Calculated properties

Calculations on Fe3W(PO4)6 [R3] with r2SCAN+U yield a bulk modulus of 43 GPa.
With r²SCAN, we obtain for La$_3$Ag$_4$In$_2$ [C2/m] a G of 18.8 GPa, a Young's modulus of elasticity of 51.0 GPa, a Poisson's ratio (μ) of 0.36, a mass density of 7.71 g/cc, an incompressibility K of 53.8 GPa and an elastic anisotropy index Aᵁ of 1.0.